DFT results

crystal & space group & case & theory & formation energy [eV per atom] \\
\hline
Sr2Cu2AlGaN2 & P21/m & 2 + 2 superlattice & DFT-PBEsol & -0.51 \\